Calculated properties

- AgTi3S6 (space group No. 148): r2SCAN+rVV10 volumetric mass density 3.85 g/cm³, formation energy ΔEcp relative to the most competing phases 1 meV/atom, cohesive energy 5.00 eV/atom, Fermi-level density of states 0.40 per eV per atom
- BaIn6 (space group No. 166): r2SCAN volumetric mass density 6.66 g/cm³, formation energy ΔEcp relative to the most competing phases 28 meV/atom, cohesive energy 2.69 eV/atom, Fermi-level density of states 0.42 per eV per atom
- InTe (space group C2/m): r2SCAN+rVV10 volumetric mass density 5.72 g/cm³, formation energy ΔEcp relative to the most competing phases 47 meV/atom, cohesive energy 2.97 eV/atom [experimental value: InTe (I4/mcm): density 6.29 g/cm³ (298 K)]
- LiIn2SbO6 (space group No. 31): r2SCAN+rVV10 volumetric mass density 6.23 g/cm³, formation energy ΔEcp relative to the most competing phases -10 meV/atom, cohesive energy 4.60 eV/atom
- cadmium indium telluride (space group No. 87): r2SCAN+rVV10 volumetric mass density 5.81 g/cm³, formation energy ΔEcp relative to the most competing phases 100 meV/atom, cohesive energy 2.75 eV/atom [experimental value: CdIn2Te4 (defect chalcopyrite, I-4): density 5.9 g/cm³]
- AcBiNb2O8 (space group No. 5): r2SCAN volumetric mass density 7.40 g/cm³, cohesive energy 6.29 eV/atom
- Bi2Br3Cl3 (space group No. 162): r2SCAN+rVV10 volumetric mass density 4.80 g/cm³, formation energy ΔEcp relative to the most competing phases 14 meV/atom, cohesive energy 2.69 eV/atom
- Na2BaPb (space group No. 216): r2SCAN volumetric mass density 4.66 g/cm³, cohesive energy 2.13 eV/atom, Fermi-level density of states 0.016 per eV per atom
- YP12I3 (space group No. 36): r2SCAN+rVV10 volumetric mass density 3.53 g/cm³, cohesive energy 3.58 eV/atom
- FeNiSb4 (space group P2/m): r2SCAN volumetric mass density 7.99 g/cm³, formation energy ΔEcp relative to the most competing phases 41 meV/atom, cohesive energy 3.31 eV/atom, Fermi-level density of states 0.25 per eV per atom [experimental value: Fe0.5Ni0.5Sb2 (alloy, loellingite, Pnnm): density 8.12 g/cm³]
- TlBi2 (space group P6/mmm): r2SCAN volumetric mass density 10.77 g/cm³, formation energy ΔEcp relative to the most competing phases 35 meV/atom, cohesive energy 2.20 eV/atom, Fermi-level density of states 0.47 per eV per atom
- BaSn4O2(BO3)2 (space group No. 2): r2SCAN volumetric mass density 4.39 g/cm³, cohesive energy 5.40 eV/atom
- CaMgAl (space group No. 189): r2SCAN volumetric mass density 1.96 g/cm³, formation energy ΔEcp relative to the most competing phases 72 meV/atom, cohesive energy 2.64 eV/atom, Fermi-level density of states 0.64 per eV per atom
- Ba2BeP2 (space group No. 72): r2SCAN+rVV10 volumetric mass density 4.34 g/cm³, formation energy ΔEcp relative to the most competing phases -10 meV/atom, cohesive energy 4.17 eV/atom
- sodium trichlorostannate (space group No. 161): r2SCAN volumetric mass density 2.73 g/cm³, cohesive energy 3.17 eV/atom
- YNiAl3 (space group No. 62): r2SCAN volumetric mass density 4.38 g/cm³, formation energy ΔEcp relative to the most competing phases -2 meV/atom, cohesive energy 4.54 eV/atom, Fermi-level density of states 0.37 per eV per atom
- BaSrTi2N4 (space group No. 99): r2SCAN volumetric mass density 5.12 g/cm³, formation energy ΔEcp relative to the most competing phases 14 meV/atom, cohesive energy 5.60 eV/atom
- K3CaIrH6 (space group No. 149): r2SCAN volumetric mass density 1.89 g/cm³, formation energy ΔEcp relative to the most competing phases 102 meV/atom, cohesive energy 2.74 eV/atom, Fermi-level density of states 0.20 per eV per atom
- tellurium(I) iodide (space group No. 12): r2SCAN+rVV10 volumetric mass density 5.25 g/cm³, formation energy ΔEcp relative to the most competing phases 38 meV/atom, cohesive energy 2.03 eV/atom [experimental value: density 5.56 g/cm³ (β, single crystal, X-ray density, X-ray diffraction)]
- LaZrF7 (space group No. 4): r2SCAN volumetric mass density 3.84 g/cm³, formation energy ΔEcp relative to the most competing phases 33 meV/atom, cohesive energy 5.97 eV/atom
- Na4Zn4BiP3 (space group No. 38): r2SCAN+rVV10 volumetric mass density 4.53 g/cm³, cohesive energy 2.46 eV/atom
- Ir2Pt (space group No. 164): r2SCAN volumetric mass density 22.03 g/cm³, formation energy ΔEcp relative to the most competing phases 20 meV/atom, cohesive energy 6.62 eV/atom, Fermi-level density of states 1.13 per eV per atom
- U2Ru3Ga (space group No. 166): PBEsol volumetric mass density 14.34 g/cm³, Fermi-level density of states 1.38 per eV per atom
- KAu(IO3)4 (space group C2): r2SCAN volumetric mass density 5.31 g/cm³, formation energy ΔEcp relative to the most competing phases -6 meV/atom, cohesive energy 2.87 eV/atom
- NdTiTaO6 (space group Pmc21): r2SCAN volumetric mass density 7.04 g/cm³, formation energy ΔEcp relative to the most competing phases 9 meV/atom
- Zr2TcRhSb2 (space group No. 115): r2SCAN volumetric mass density 8.15 g/cm³, cohesive energy 5.38 eV/atom, Fermi-level density of states 1.214 per eV per atom
- Zr6NiAl2 (space group No. 189): r2SCAN volumetric mass density 6.00 g/cm³, formation energy ΔEcp relative to the most competing phases 7 meV/atom, cohesive energy 5.48 eV/atom, Fermi-level density of states 1.10 per eV per atom
- argentous oxide (space group No. 136): r2SCAN volumetric mass density 8.13 g/cm³, formation energy ΔEcp relative to the most competing phases 96 meV/atom, Fermi-level density of states 0.02 per eV per atom [experimental value: Ag2O (Pn-3m): density 7200 kg/m³]
- PtSi2P2 (space group No. 4): r2SCAN+rVV10 volumetric mass density 6.25 g/cm³, cohesive energy 5.04 eV/atom, Fermi-level density of states 0.038 per eV per atom
- LiMgGa (space group P-62m): r2SCAN volumetric mass density 3.16 g/cm³, formation energy ΔEcp relative to the most competing phases 30 meV/atom, cohesive energy 2.28 eV/atom, Fermi-level density of states 0.27 per eV per atom
- MgPt5As (space group No. 123): r2SCAN volumetric mass density 16.07 g/cm³, formation energy ΔEcp relative to the most competing phases -24 meV/atom, cohesive energy 5.24 eV/atom, Fermi-level density of states 0.39 per eV per atom
- YNbCo2Ge4 (space group No. 71): r2SCAN volumetric mass density 7.64 g/cm³, formation energy ΔEcp relative to the most competing phases 52 meV/atom, cohesive energy 4.89 eV/atom, Fermi-level density of states 0.43 per eV per atom